First-principles data

| formula | space group | case | theory | result |
|---|---|---|---|---|
| Bi₂SeS₂ | Pm | 2D form, 1 layer | SevenNet-l3i5+D3(BJ) (machine-learned potential) | cleavage energy E_cl 0.34 J m-2 |
| InGaAlAs3 | Cm | (010) surface, 6.2 Å film | PBE+D3 | electron affinity 4.55 eV |